glassy InGaZnO4, O atom (bonded to 1 In, 1 Ga and 1 Zn; 3.04 Å from the defect) at an O vacancy holding two H (charge 0; as two H on metals; the missing O was bonded to 1 In, 1 Ga and 1 Zn; nearest metals Ga at 1.9 Å, Zn at 2.3 Å, In at 2.5 Å, Ga at 2.8 Å and Ga at 3.1 Å); HSE06 on r²SCAN geometries (remark: such values missed their lab check; a learned potential made the glass; includes a lasting rearrangement of the glass); ¹⁷O quadrupole coupling C_Q (eQV_zz/h) 5.50 MHz